First-principles data

C vacancy near the interface of SiO2 on 4H-SiC(11-20), 4H-SiC side of interface 2, depth 6.8 Å, site with 4 Si neighbors | HSE06 (remark: one site in one model; this method missed its lab check) | E_opt(+2 → +1) above EV of 4H-SiC 2.13 eV | Franck-Condon relaxation energy in charge state +1 after the vertical transition from +2 0.56 eV | E_opt(+1 → +2) above EV of 4H-SiC 0.90 eV | Franck-Condon relaxation energy in charge state +2 after the vertical transition from +1 0.67 eV | mass-weighted structural difference between the equilibrium geometries in charge states +2 and +1 2.2 amu^½ Å